{"formula": "ScSeS", "sg": "#4", "xc": "DFT (PBEsol)", "ΔHf [eV/atom]": -1.52}
{"formula": "In5AlAs4Sb2", "sg": "Pm", "xc": "r²SCAN+rVV10", "remark": "doubtful: it includes the strain energy of another functional's geometry", "ΔHf [eV/atom]": -0.31}
{"formula": "Hf3Ti4N7", "sg": "#107", "xc": "r2SCAN meta-GGA", "ΔHf [eV/atom]": -1.89}
{"formula": "Sr2Ni3", "sg": "#71", "xc": "PET-OMat-S (machine-learned potential)", "ΔHf [eV/atom]": -0.01}
{"formula": "VPd2Au", "sg": "#160", "xc": "HSE06 hybrid DFT", "remark": "doubtful: it includes the strain energy of another functional's geometry", "ΔHf [eV/atom]": -0.16}
{"formula": "BaSbAs2", "sg": "#12", "xc": "DFT (PBEsol)", "ΔHf [eV/atom]": -0.63}
{"formula": "NbO2I", "sg": "Pnma", "xc": "SevenNet-0+D3(BJ) (machine-learned potential)", "ΔHf [eV/atom]": -2.05}
{"formula": "La6Ru6ZnCd2", "sg": "#71", "xc": "PET-OMat-S (machine-learned potential)", "ΔHf [eV/atom]": -0.19}
{"formula": "CuAgRhI6", "sg": "#146", "xc": "rVV10", "ΔHf [eV/atom]": -0.52}
{"formula": "YWAs3", "sg": "#11", "xc": "MACE-MPA-0 (machine-learned potential)", "ΔHf [eV/atom]": -0.13}
{"formula": "lithium orthotantalate", "sg": "#217", "xc": "SCAN", "remark": "doubtful: it includes the strain energy of another functional's geometry", "ΔHf [eV/atom]": -2.76}
{"formula": "Ta3Mo", "sg": "#51", "xc": "r²SCAN+SOC", "ΔHf [eV/atom]": -0.11}
{"formula": "Ca4GeTe3Se2", "sg": "P1", "xc": "PET-OMAD-S (machine-learned potential)", "ΔHf [eV/atom]": -1.44}
{"formula": "Mg2CrFeAl2O8", "sg": "Imm2", "xc": "HSE06 hybrid DFT", "remark": "not the ground state", "ΔHf [eV/atom]": -2.57}
{"formula": "Pd2CdIn5", "sg": "Amm2", "xc": "PET-OMat-S (machine-learned potential)", "ΔHf [eV/atom]": -0.28}
{"formula": "Sc2SbS", "sg": "R-3m", "xc": "DFT-LDA", "remark": "doubtful: it includes the strain energy of another functional's geometry", "ΔHf [eV/atom]": -1.51}
{"formula": "Ag2CdGeTeS3", "sg": "#1", "xc": "r2SCAN meta-GGA", "ΔHf [eV/atom]": -0.37}
{"formula": "HgZn2S3", "sg": "#25", "xc": "DFT-LDA", "remark": "doubtful: it includes the strain energy of another functional's geometry", "ΔHf [eV/atom]": -0.62}
{"formula": "Ni6AuAg3Sn2", "sg": "P3m1", "xc": "DFT (PBEsol)", "ΔHf [eV/atom]": 0.03}
{"formula": "Hf3Ti4C2N5", "sg": "#160", "xc": "DFT (PBEsol)", "ΔHf [eV/atom]": -1.62}
{"formula": "Cs5CuBi2", "sg": "R-3m", "xc": "MACE-MPA-0 (machine-learned potential)", "ΔHf [eV/atom]": -0.28}
{"formula": "Ca2LaTaO6", "sg": "#12", "xc": "DFT (PBEsol)", "ΔHf [eV/atom]": -3.14}
{"formula": "Si4AsN3O2", "sg": "#1", "xc": "TM", "remark": "doubtful: it includes the strain energy of another functional's geometry", "ΔHf [eV/atom]": -1.29}
{"formula": "molybdenum phosphide", "sg": "#109", "xc": "HSE06 hybrid DFT", "remark": "doubtful: it includes the strain energy of another functional's geometry", "ΔHf [eV/atom]": -0.69}